DFT results

Crystal; Symmetry; System; Theory; Remark; Isotropic component of the ¹⁷⁷Hf hyperfine tensor [MHz]; ¹⁷⁷Hf dipolar HFC A_dip (A∥ = A_iso + 2A_dip) [MHz]
baddeleyite-type HfO2; -; Zr_Hf-H_i, charge 0, spin 1/2, about C1 symmetry, nucleus: Hf with 7 O at 2.05 to 2.25 Å, 3.34 Å from the atom with the most spin; r2SCAN on HSE06 geometries; "hardly checked against measurements for such a metal; this charge is never the stable one; the isotropic part lacks core polarization"; 10.3; -0.59
ordered Hf0.5Zr0.5O2; Pc, #7; Rh_Hf, polar orthorhombic phase, Hf and Zr in alternate (001) planes, charge -2, spin 1/2, about C1 symmetry, nucleus: Hf with 7 O at 2.07 to 2.24 Å, 3.55 Å from the atom with the most spin; DFT-HSE06; "hardly checked against measurements for such a metal; the isotropic part lacks core polarization"; -1.10; 0.20